Computed values

Compound, Symmetry, Case, Theory, Remark, Result
(110) AlCuFeTi surface, #216, 8.3 Å film, PBEsol, doubtful, calculated bandgap energy 0.00 eV
(010) Ca2GaSi surface, #38, 8.8 Å film, PBEsol, -, electronic DOS in a window of about ±0.2 eV centered on the Fermi energy 0.482 states/eV per atom
RuPdGaAl, F-43m, "Sn substituting for Ga, 1 in 8", r2SCAN, -, electronic DOS in a window of about ±0.4 eV centered on the Fermi energy 0.388 states/eV per atom
(101) Ga4HfV2 surface, #139, 16.0 Å film, PBEsol, -, E_vac − EF 4.68 eV
AlCTa2 MAX phase, -, "Ti_Ta, 1 in 16", PBEsol, -, electronic DOS in a window of about ±0.4 eV centered on the Fermi energy 0.314 states/eV per atom
(110) Ba5GaZn4 surface, #123, 8.5 Å film, HSE12s, doubtful, electronic DOS in a window of about ±0.2 eV centered on the Fermi energy 0.784 states/eV per atom
Br2LuS2Sc, -, "Se_Br (next to 2 Lu) in a sheet, 1 in 12", HSE06, doubtful, ionization energy 7.30 eV
Al3MoSc2, #166, "Nb_Sc, 1 in 16", PBEsol, -, electronic DOS in a window of about ±0.4 eV centered on the Fermi energy 0.730 states/eV per atom
NOSc2, #166, "neutral V_O, 28-atom cell", AM05, -, electronic DOS in a window of about ±0.4 eV centered on the Fermi energy 0.276 states/eV per atom
AuPd3Sb6Sn2, #148, -, PBEsol, -, average volume per atom 23.1 A^3/atom
GeIn4SnTe8, #12, -, optB88-vdW, doubtful: it includes the strain energy of another functional's geometry, formation energy per atom -0.23 eV atom⁻¹
L12 Ni3Sn, Pm-3m, "Ti substituting for Sn, 25% Ti", HISS, -, electronic DOS in a window of about ±0.4 eV centered on the Fermi energy 0.271 states/eV per atom
(11-20) O3PtSr surface, #148, 5.5 Å film, PBEsol, -, E_vac − EF 4.52 eV
(001) SbSe8V4 surface, #216, 15.3 Å film, r2SCAN, -, mean nearest-neighbour distance 2.499 angstrom; extent of the slab's atomic coordinates along the surface normal 13.82 angstrom; minimum interatomic distance 2.339 angstrom
Zr4SnS8, R-3m, -, r2SCAN, -, unit-cell edge length a 7.281 angstrom; unit-cell parameter c 20.55 angstrom
orthorhombic NiSiTi, -, "neutral Si_Ni, 24-atom cell", SOGGA, -, electronic DOS in a window of about ±0.4 eV centered on the Fermi energy 0.585 states/eV per atom
(110) La2NiY surface, #99, 4.9 Å film, r2SCAN+rVV10, doubtful, electronic DOS in a window of about ±0.2 eV centered on the Fermi energy 1.050 states/eV per atom
beta-NOTa, -, "Hf_Ta, 1 in 8", r2SCAN, doubtful, ΔE_sub 0.40 eV
(100) BCPdY surface, #129, 7.4 Å film, r2SCAN+D3(BJ), -, γ_surf 2.14 J/m^2
CdCu2GeS3Te, #8, -, PBEsol, -, electron effective mass 0.08 m₀
AsIn3Sb2, #1, "neutral V_As, 36-atom cell", PBEsol, doubtful: a label or description may not fit the structure that was computed, electronic DOS in a window of about ±0.4 eV centered on the Fermi energy 0.419 states/eV per atom
zircon-type O4VY, -, "H_O, 1 in 24", r2SCAN, -, total spin magnetic moment of the cell 1.002 μ_B; max. atomic spin moment ms 0.851 μ_B
Au2HfIn, #225, "Cd_In, 1 in 8", r2SCAN, doubtful, ΔE_sub -0.24 eV
Ti5Ge, Cmmm, -, PBEsol, -, electronic DOS in a window of about ±0.4 eV centered on the Fermi energy 1.271 states/eV per atom
Ge3Pd3SiZr, #6, "neutral V_Zr, 32-atom cell", r2SCAN, -, average outward movement of the atoms coordinating the defect site -0.095 angstrom; largest displacement magnitude among host-lattice atoms 0.335 angstrom
(100) Bi3La surface, #139, 4.7 Å film, PBEsol, -, calculated bandgap energy 0.00 eV
Co2Ge4La3, #12, "Bi_Ge (3-fold site), 1 in 12", r2SCAN+SOC, -, electronic DOS in a window of about ±0.4 eV centered on the Fermi energy 0.650 states/eV per atom
CoCu2Ti, #69, -, r2SCAN, -, Debye temperature (elastic) 422.5 K
Li2HOCl, P4mm, "neutral Cl vacancy, 40-atom cell", r2SCAN+D3(BJ), -, average outward movement of the atoms coordinating the defect site -0.074 angstrom; largest displacement magnitude among host-lattice atoms 0.104 angstrom
K2O2Pd, #36, "Ba_K (18-fold site), 1 in 12", PBEsol, -, total spin magnetic moment of the cell 1 μ_B; max. atomic spin moment ms 0.219 μ_B
F6MoNa2, #162, "neutral Na_i, 27-atom cell, from the pure elements", r2SCAN+D3(BJ)-ATM, doubtful: it includes the strain energy of another functional's geometry, formation energy E_f -2.26 eV
Ag4O4STe, #198, "Pb_Ag (3-fold site), 1 in 16", HSE06, -, ΔE_sub -0.09 eV